formula & system & functional & remark & result \\
\hline
TiN(111), with a full layer of NH in the places of the next N & reaction Ru(tmm)(CO)3 → Ru(tmm)(CO)2* + CO (Ru(tmm)(CO)3 = tricarbonyl(trimethylenemethane)ruthenium), 0.93 nm² cell, gas at 10 Pa & transition-state theory on r²SCAN+rVV10 & this method missed its lab check on sticking probabilities; a product has no bond to the surface, and might desorb & log10 of the net rate per site in s⁻¹, ignoring competing reactions (150 °C) -13.6; log10 of the net rate per site in s⁻¹, ignoring competing reactions (250 °C) -10.8; log10 of the net rate per site in s⁻¹, ignoring competing reactions (350 °C) -8.9; log10 of the net rate per site in s⁻¹, ignoring competing reactions (450 °C) -7.5 \\
bare Ru(0001) & reaction HfCp2Me2 → C12H15Hf* + H* (by C-H scission; HfCp2Me2 = bis(cyclopentadienyl)dimethylhafnium) at a full inhibitor layer of acetic acid (bound by AcOH → C2H3O2* + ½ H2; 7.6 per nm²), 1.57 nm² cell, gas at 10 Pa & transition-state theory on rev-vdW-DF2//r²SCAN+rVV10 & not checked against measurements; a surface atom is drawn up, over an unknown barrier; from a constrained structure, not a true saddle; the final products' energy is unknown; the inhibitors move aside, over an unknown barrier; with estimated vibrations & log10 of the net rate per site in s⁻¹, ignoring competing reactions (150 °C) -68.5; log10 of the net rate per site in s⁻¹, ignoring competing reactions (250 °C) -56.1; log10 of the net rate per site in s⁻¹, ignoring competing reactions (350 °C) -47.6 \\
clean Cu(110) & reaction Hf(NMe2)4 → Hf(NMe2)3* + NMe2* (Hf(NMe2)4 = tetrakis(dimethylamido)hafnium) at a full inhibitor layer of aniline (bound by aniline → C6H6N* + ½ H2; 3.7 per nm²), less one molecule per cell,, 1.08 nm² cell, gas at 10 Pa & transition-state theory on r²SCAN+rVV10 & not checked against measurements; the product can fall back, so it assumes a further step that takes 1 s; with estimated vibrations & log10 of the net rate per site in s⁻¹, ignoring competing reactions (150 °C) -7.1; log10 of the net rate per site in s⁻¹, ignoring competing reactions (250 °C) -8.7; log10 of the net rate per site in s⁻¹, ignoring competing reactions (350 °C) -10.3 \\
α-cristobalite SiO₂(101) slab terminated by single silanols at a coverage of 4.9 nm⁻² & reaction O-H* + MoCl5 → O-MoCl4* + HCl at a full inhibitor layer of (dimethylamino)trimethylsilane (bound by SiMe3(NMe2) + H* → SiC3H9* + C2H7N; 2.5 per nm²), less one molecule per cell,, 1.63 nm² cell, gas at 10 Pa & transition-state theory on rev-vdW-DF2//r²SCAN+rVV10 & not checked against measurements; an unconfirmed saddle; with estimated vibrations & log10 of the net rate per site in s⁻¹, ignoring competing reactions (250 °C) -1.0; log10 of the net rate per site in s⁻¹, ignoring competing reactions (400 °C) -1.2; log10 of the net rate per site in s⁻¹, ignoring competing reactions (550 °C) -1.3 \\
clean (001) surface of C54-type TiSi₂ & reaction Hf(NMe2)4 → C8H23HfN4* + H* (by C-H scission; Hf(NMe2)4 = tetrakis(dimethylamido)hafnium) at a full inhibitor layer of trimethoxy(propyl)silane (bound by Si(nPr)(OMe)3 → SiC5H13O2* + CH3O*; 1.3 per nm²), 1.57 nm² cell, gas at 10 Pa & transition-state theory on rev-vdW-DF2//r²SCAN+rVV10 & not checked against measurements; an unconfirmed saddle; assumes that the H is carried off; the slab has a lower form; with estimated vibrations & log10 of the net rate per site in s⁻¹, ignoring competing reactions (150 °C) -9.6; log10 of the net rate per site in s⁻¹, ignoring competing reactions (250 °C) -9.2; log10 of the net rate per site in s⁻¹, ignoring competing reactions (350 °C) -8.9 \\
amorphous HfO2 with 6.7 OH per nm² & reaction O-H* + ZrCp(NMe2)3 → O-Zr(C5H5)(NMe2)2* + HNMe2 (ZrCp(NMe2)3 = (cyclopentadienyl)tris(dimethylamido)zirconium) at a full inhibitor layer of butanethiol (bound by BuSH + OH* → C4H9S* + H2O; 3.3 per nm²), 1.19 nm² cell, gas at 10 Pa & transition-state theory on optB88-vdW//r²SCAN+rVV10 & not checked against measurements; a surface atom is drawn up, over an unknown barrier; from a constrained structure, not a true saddle; one patch of a glass that a learned potential made; with estimated vibrations & log10 of the net rate per site in s⁻¹, ignoring competing reactions (150 °C) -12.7; log10 of the net rate per site in s⁻¹, ignoring competing reactions (250 °C) -11.3; log10 of the net rate per site in s⁻¹, ignoring competing reactions (350 °C) -10.3 \\
a-Al₂O₃ (7.2 OH/nm²) & reaction O-H* + MoO2Cl2 → O-MoO2Cl* + HCl at a full inhibitor layer of butylsilane (bound by SiH3(nBu) + H* → SiC4H11* + H2; 2.7 per nm²), 1.11 nm² cell, gas at 10 Pa & transition-state theory on ωB97M-V//r²SCAN+rVV10 & not checked against measurements; one patch of a glass that a learned potential made; the slab has a lower form; with estimated vibrations & log10 of the net rate per site in s⁻¹, ignoring competing reactions (250 °C) 2.8; log10 of the net rate per site in s⁻¹, ignoring competing reactions (400 °C) 1.9; log10 of the net rate per site in s⁻¹, ignoring competing reactions (550 °C) 1.4 \\
a-InGaZnO₄ (6.9 OH/nm²) & reaction O-H* + HfCp(NMe2)3 → O-Hf(NMe2)3* + CpH (HfCp(NMe2)3 = (cyclopentadienyl)tris(dimethylamido)hafnium), 1.16 nm² cell, gas at 10 Pa & transition-state theory on optB88-vdW//r²SCAN+rVV10 & r2SCAN+rVV10 missed its lab check on sticking probabilities; a higher saddle may lie on the way; crowded by its periodic images; one patch of a glass that a learned potential made; the slab has a lower form & log10 of the net rate per site in s⁻¹, ignoring competing reactions (150 °C) 4.1; log10 of the net rate per site in s⁻¹, ignoring competing reactions (250 °C) 4.1; log10 of the net rate per site in s⁻¹, ignoring competing reactions (350 °C) 4.0; log10 of the net rate per site in s⁻¹, ignoring competing reactions (450 °C) 4.0 \\
hydroxylated wurtzite ZnO(0001) (5.6 bridging OH/nm²) & reaction MoCl5 → MoCl4* + Cl* at a full inhibitor layer of aniline (bound by aniline + OH* → C6H6N* + H2O; 4.9 per nm²), 1.44 nm² cell, gas at 10 Pa & transition-state theory on r²SCAN+rVV10 & not checked against measurements; a structure isn't fully relaxed; from a constrained structure, not a true saddle; the adsorbed precursor is ionized, so this holds only at about one per cell; the final products' energy is unknown; the polar slab has an unscreened field; with estimated vibrations & log10 of the net rate per site in s⁻¹, ignoring competing reactions (250 °C) -61.5; log10 of the net rate per site in s⁻¹, ignoring competing reactions (400 °C) -48.0; log10 of the net rate per site in s⁻¹, ignoring competing reactions (550 °C) -39.3 \\
wz-CoO(0001) with 5.7 bridging OH nm⁻², as a model of the native oxide on cobalt & reaction Ru(PhEt)(Et-chd) → C16H21Ru* + H* (by C-H scission, and then H2O leaves to the gas, taking the surface's OH with it; Ru(PhEt)(Et-chd) = (1-ethyl-1,4-cyclohexadiene)(ethylbenzene)ruthenium), 1.40 nm² cell, gas at 10 Pa & transition-state theory on r²SCAN+rVV10 & this method missed its lab check on sticking probabilities; a lower path may exist; an upper limit; crowded by its periodic images; with estimated vibrations & log10 of the net rate per site in s⁻¹, ignoring competing reactions (150 °C) -7.3; log10 of the net rate per site in s⁻¹, ignoring competing reactions (250 °C) -5.6; log10 of the net rate per site in s⁻¹, ignoring competing reactions (350 °C) -4.4; log10 of the net rate per site in s⁻¹, ignoring competing reactions (450 °C) -3.6 \\
clean Co(0001) & reaction [C4H9O3P]H* + Ru(EtCp)2 → [C4H9O3P]Ru(EtCp)* + EtCpH (Ru(EtCp)2 = bis(ethylcyclopentadienyl)ruthenium) at a full inhibitor layer of butylphosphonic acid (bound by BuPO3H2 → PC4H10O3* + ½ H2; 5.4 per nm²), less one molecule per cell,, 1.47 nm² cell, gas at 10 Pa & transition-state theory on rev-vdW-DF2//r²SCAN+rVV10 & not checked against measurements; from a constrained structure, not a true saddle; the final products' energy is unknown; with estimated vibrations & log10 of the net rate per site in s⁻¹, ignoring competing reactions (150 °C) -44.5; log10 of the net rate per site in s⁻¹, ignoring competing reactions (250 °C) -36.2; log10 of the net rate per site in s⁻¹, ignoring competing reactions (350 °C) -30.6 \\
clean W(110) & reaction MoCl5 → MoCl4* + Cl* at a full inhibitor layer of pinacolborane (bound by HBpin → BC6H12O2* + ½ H2; 2.7 per nm²), less one molecule per cell,, 1.48 nm² cell, gas at 10 Pa & transition-state theory on r²SCAN+rVV10 & not checked against measurements; from a constrained structure, not a true saddle; other bonds change too; with estimated vibrations & log10 of the net rate per site in s⁻¹, ignoring competing reactions (250 °C) 4.1; log10 of the net rate per site in s⁻¹, ignoring competing reactions (400 °C) 4.1; log10 of the net rate per site in s⁻¹, ignoring competing reactions (550 °C) 4.0 \\
Si0.5Ge0.5(100), with OH on each dimer's Si and H on its Ge, on alternate sides of the row & reaction O-H* + Ru(tmm)(CO)3 → O-Ru(CO)3(tmm·H)* (Ru(tmm)(CO)3 = tricarbonyl(trimethylenemethane)ruthenium) at a full inhibitor layer of (dimethylamino)trimethylsilane (bound by SiMe3(NMe2) + H* → SiC3H9* + C2H7N; 3.3 per nm²), less one molecule per cell,, 1.22 nm² cell, gas at 10 Pa & transition-state theory on r²SCAN+rVV10 & not checked against measurements; one random arrangement of the alloy; the product can fall back, so it assumes a further step that takes 1 s; with estimated vibrations & log10 of the net rate per site in s⁻¹, ignoring competing reactions (150 °C) -14.5; log10 of the net rate per site in s⁻¹, ignoring competing reactions (250 °C) -14.4; log10 of the net rate per site in s⁻¹, ignoring competing reactions (350 °C) -14.4 \\
Cu2O(100) with 5.6 bridging OH per nm² (a model of copper's native oxide), carrying the product of O-H* + Ru(dmpd)2 → O-Ru(dmpd)* + Hdmpd & reaction Ru(dmpd)* + H2 → RuH* + Hdmpd, 1.43 nm² cell, gas at 10 Pa & transition-state theory on optB88-vdW//r²SCAN+rVV10 & not checked against measurements; a bond of the adsorbed molecule is much longer than in the gas; a spin crossing wasn't calculated; the precursor's own reaction is doubtful; the product can fall back, so it assumes a further step that takes 1 s; the reference surface relaxed to a lower form & log10 of the net rate per site in s⁻¹, ignoring competing reactions (150 °C) -10.0; log10 of the net rate per site in s⁻¹, ignoring competing reactions (250 °C) -10.1; log10 of the net rate per site in s⁻¹, ignoring competing reactions (350 °C) -9.9; log10 of the net rate per site in s⁻¹, ignoring competing reactions (450 °C) -7.5 \\
clean Mo(110) & reaction C2H5O* → C2H5* + O* at a full inhibitor layer of ethanol (bound by EtOH → C2H5O* + ½ H2; 5.9 per nm²), 1.54 nm² cell & transition-state theory on rev-vdW-DF2//r²SCAN+rVV10 & r2SCAN+rVV10 missed its lab check on layers' densities and losses; the loss may only thin the layer; the product can fall back, so it assumes a further step that takes 1 s; the products may lie far above their lowest places; the reference surface relaxed to a lower form; the top and products are at different molecules of the layer; with estimated vibrations & log10 of the net rate per site in s⁻¹, ignoring competing reactions (150 °C) 4.3; log10 of the net rate per site in s⁻¹, ignoring competing reactions (250 °C) 6.1; log10 of the net rate per site in s⁻¹, ignoring competing reactions (350 °C) 6.2; log10 of the net rate per site in s⁻¹, ignoring competing reactions (450 °C) 5.4 \\
Si(100)-2×1:H, with a single H on every dimer atom & reaction Si-H* + Ru(acac)2(CO)2 → Si-Ru(acac)(CO)2* + Hacac (Ru(acac)2(CO)2 = bis(acetylacetonato)dicarbonylruthenium), 2.36 nm² cell, gas at 10 Pa & transition-state theory on HSE06-D3(BJ)//r²SCAN+rVV10 & r2SCAN+rVV10 missed its lab check on sticking probabilities; the saddle may be that of another motion & log10 of the net rate per site in s⁻¹, ignoring competing reactions (150 °C) -12.6; log10 of the net rate per site in s⁻¹, ignoring competing reactions (250 °C) -10.6; log10 of the net rate per site in s⁻¹, ignoring competing reactions (350 °C) -9.2; log10 of the net rate per site in s⁻¹, ignoring competing reactions (450 °C) -8.1 \\
amorphous MoO3 with 4.1 OH per nm² (a model of molybdenum's native oxide) & reaction Hf(MeCp)2Me2 → HfC13H17* + CH3* (Hf(MeCp)2Me2 = dimethylbis(methylcyclopentadienyl)hafnium), 1.46 nm² cell, gas at 10 Pa & transition-state theory on r²SCAN+rVV10 & this method missed its lab check on sticking probabilities; a higher saddle may lie on the way; a spin crossing wasn't calculated; its electronic state is in doubt; one patch of a glass that a learned potential made; the path was followed in a higher electronic state; the product isn't quite the equation's; with estimated vibrations & log10 of the net rate per site in s⁻¹, ignoring competing reactions (150 °C) -0.1; log10 of the net rate per site in s⁻¹, ignoring competing reactions (250 °C) -0.4; log10 of the net rate per site in s⁻¹, ignoring competing reactions (350 °C) -0.6; log10 of the net rate per site in s⁻¹, ignoring competing reactions (450 °C) -0.7 \\
amorphous Si3N4 with 4.3 NH2 and 4.3 NH per nm², carrying the product of CoCp(CO)2 → Co(C5H5)(CO)* + CO & reaction Co(C5H5)(CO)* + H2 → Co(C5H5)(CO)(H2) (which leaves the surface, with the co-reactant's H-H bond parted), 1.16 nm² cell, gas at 10 Pa & transition-state theory on HSE06-D3(BJ)//r²SCAN+rVV10 & not checked against measurements; a lower path may exist; a spin crossing wasn't calculated; a structure isn't fully relaxed; its edge-sharing tetrahedra may be unusually reactive; its electronic state is in doubt; one patch of a glass that a learned potential made; the precursor's own reaction is doubtful; the slab has a lower form & log10 of the net rate per site in s⁻¹, ignoring competing reactions (150 °C) -4.1; log10 of the net rate per site in s⁻¹, ignoring competing reactions (250 °C) -2.5; log10 of the net rate per site in s⁻¹, ignoring competing reactions (350 °C) -1.3; log10 of the net rate per site in s⁻¹, ignoring competing reactions (450 °C) -0.5 \\
clean WC(0001) (W-terminated) & reaction Ru(tmm)(CO)3 → C7H5O3Ru* + H* (by C-H scission; Ru(tmm)(CO)3 = tricarbonyl(trimethylenemethane)ruthenium), 0.88 nm² cell, gas at 10 Pa & transition-state theory on rev-vdW-DF2//r²SCAN+rVV10 & this method missed its lab check on sticking probabilities; the adsorbed molecule has a nearly broken bond; with estimated vibrations & log10 of the net rate per site in s⁻¹, ignoring competing reactions (150 °C) 4.2; log10 of the net rate per site in s⁻¹, ignoring competing reactions (250 °C) 4.2; log10 of the net rate per site in s⁻¹, ignoring competing reactions (350 °C) 4.1; log10 of the net rate per site in s⁻¹, ignoring competing reactions (450 °C) 4.1 \\